Calculations on a free-standing HfO2 slab (parent phase: tetragonal P42/nmc, orientation: (101), cation layers: 6) (indexed on a 3.6 × 3.6 × 5.2 Å cell, bare, doped with 1 Zr for Hf per 45 Å² cell, dopants in the outermost cation layer) with LDA on r²SCAN+rVV10 geometries (remark: the same calculation in r2SCAN+rVV10 missed its lab check; the doped film is only metastable; the doped film is only metastable with the dopants in the middle) yield a segregation energy from the film's middle (negative if favorable) of -0.109 eV per Zr.